Simulation summary

[r²SCAN] orthorhombic ZnSe2O5 [Pbcn], (001)-oriented surface, top layer Se, then O: displacement of surface selenium atoms away from the middle of the slab = -0.03 Å
[r²SCAN] cubic IrBiS [P213], (210)-oriented surface, top layer Ir, then Bi2S2: displacement of surface iridium atoms away from the middle of the slab = -1.32 Å
[r2SCAN+rVV10] monoclinic HfGe2F8 [C2/m], (201)-oriented surface, top layer Ge, then 2 F and F: displacement of surface germanium atoms away from the middle of the slab = -0.18 Å
[r2SCAN+U+rVV10] monoclinic Ti2CsCl7 [P21/m], (001)-oriented surface, top layer CsCl3, then Ti2Cl: displacement of surface chlorine atoms away from the middle of the slab = 0.05 Å, displacement of surface cesium atoms away from the middle of the slab = -0.26 Å
[r2SCAN+rVV10] trigonal Bi2Pb2Te5 [P-3m1], (10-11)-oriented surface, top layer a half-occupied layer of Te, then Te and Te: displacement of surface tellurium atoms away from the middle of the slab = -0.01 Å
[r²SCAN] monoclinic PaRb2F7 [C2/c], (20-1)-oriented surface, top layer a half-occupied layer of F, then a half-occupied layer of F and F: displacement of surface fluorine atoms away from the middle of the slab = -0.26 Å
[r²SCAN] tetragonal Pd2SrAs2 [I4/mmm], (101)-oriented surface, top layer a half-occupied layer of Sr, then Pd: displacement of surface strontium atoms away from the middle of the slab = -0.27 Å
[r²SCAN] monazite-type LaAsO4 [P21/c], (001)-oriented surface, top layer O, then 2 O: displacement of surface oxygen atoms away from the middle of the slab = -0.07 Å
[r²SCAN] Zn3(BO3)2 [P-1], (110) surface, ending in ZnO over Zn2O3: displacement of surface zinc atoms away from the middle of the slab = -0.42 Å, displacement of surface oxygen atoms away from the middle of the slab = -0.05 Å
[r2SCAN+rVV10] monoclinic CuZnO3H3Cl [P21/m], (010)-oriented surface, top layer a half-occupied layer of H, then a half-occupied layer of O, a half-occupied layer of Cu, a half-occupied layer of O, a half-occupied layer of H and ZnOHCl: displacement of surface hydrogen atoms away from the middle of the slab = -0.07 Å
[r²SCAN] tetragonal SrO2 [I4/mmm], (001)-oriented surface, top layer O, then Sr: displacement of surface oxygen atoms away from the middle of the slab = 0.02 Å
[r²SCAN] Nd(ClO4)3 [P63/m], (10-10) surface, ending in half a plane of O over half a plane of O and Cl: displacement of surface oxygen atoms away from the middle of the slab = 0.00 Å
[r²SCAN] Ca2Sn3O8 [C2/m], (100) surface, ending in Ca over 4 O: displacement of surface calcium atoms away from the middle of the slab = -0.40 Å
[r²SCAN] cubic Mg2Gd [Fd-3m], (110)-oriented surface, top layer a half-occupied layer of Mg, then GdMg: displacement of surface magnesium atoms away from the middle of the slab = -0.15 Å
[r²SCAN] orthorhombic GaNi2Y2 [Immm], (101)-oriented surface, top layer a half-occupied layer of Ga, then Y: displacement of surface gallium atoms away from the middle of the slab = -0.28 Å
[r²SCAN] monoclinic TaLi5O5 [C2/m], (010)-oriented surface, top layer TaLi5O5, then TaLi5O5: displacement of surface tantalum atoms away from the middle of the slab = -0.15 Å
[r2SCAN+rVV10] HgGa4Sb4Te [R3m], (11-20) surface, ending in HgGa4Sb4Te over HgGa4Sb4Te: displacement of surface antimony atoms away from the middle of the slab = 0.23 Å, displacement of surface gallium atoms away from the middle of the slab = -0.55 Å, displacement of surface tellurium atoms away from the middle of the slab = 0.52 Å, displacement of surface mercury atoms away from the middle of the slab = -0.31 Å
[r²SCAN] BaAg2CuV2O8 [P-1], (010) surface, ending in O over O, Ag and AgVO: displacement of surface oxygen atoms away from the middle of the slab = -0.61 Å
[r²SCAN] tetragonal TiErSi [P4/nmm], (001)-oriented surface, top layer Er, then Si: displacement of surface erbium atoms away from the middle of the slab = -0.09 Å
[r2SCAN+rVV10] orthorhombic C2H6N4O4PRb [Fdd2], (110)-oriented surface, top layer H, then O (out of O2H2), N, C (out of CH), H, H (out of CH), H, ON, OH2 (out of O2H2), 2 N and O: displacement of surface hydrogen atoms away from the middle of the slab = 0.08 Å
[r²SCAN] olivine-type ZnTm2S4, (100)-oriented surface, top layer Tm, then 2 S: displacement of surface thulium atoms away from the middle of the slab = -1.56 Å
[r²SCAN] orthorhombic BePd3 [Cmcm], (021)-oriented surface, top layer Pd, then Be: displacement of surface palladium atoms away from the middle of the slab = -0.25 Å
[r²SCAN] triclinic Al13Mn2 [P-1], (010)-oriented surface, top layer Al, then MnAl2: displacement of surface aluminum atoms away from the middle of the slab = -0.39 Å
[r2SCAN+U+rVV10] monoclinic FeCl2·2H2O [C2/m], (001)-oriented surface, top layer Cl, then 2 H: displacement of surface chlorine atoms away from the middle of the slab = -0.04 Å
[r²SCAN] C15 Ir2Tm, (311)-oriented surface, top layer a half-occupied layer of Ir, then Tm: displacement of surface iridium atoms away from the middle of the slab = -0.32 Å
[r2SCAN+rVV10] monoclinic Sn2Zn2As3P [C2], (100)-oriented surface, top layer a half-occupied layer of As, then ZnSn: displacement of surface arsenic atoms away from the middle of the slab = 0.07 Å
[r²SCAN] tetragonal Co2YGe2 [I4/mmm], (103)-oriented surface, top layer Co, then Ge: displacement of surface cobalt atoms away from the middle of the slab = -0.39 Å
[r²SCAN] rhombohedral Be2BO3F [R-3c], (10-14)-oriented surface, top layer O, then Be: displacement of surface oxygen atoms away from the middle of the slab = -0.41 Å
[r²SCAN] ordered chalcopyrite SnZnP2, (001)-oriented surface, top layer a half-occupied layer of P, then ZnSn: displacement of surface phosphorus atoms away from the middle of the slab = 0.01 Å
[r²SCAN] LiCa2InGe2 [Pnma], (101) surface, ending in Li over LiGe: displacement of surface lithium atoms away from the middle of the slab = -0.21 Å
[r2SCAN+rVV10] TiSnS3 [Pnma], (100) surface, ending in Sn over S, S, Ti and S: displacement of surface tin atoms away from the middle of the slab = -0.04 Å
[r²SCAN] tetragonal Tl3Pr5 [I4/mcm], (101)-oriented surface, top layer Pr, then Tl: displacement of surface praseodymium atoms away from the middle of the slab = -0.44 Å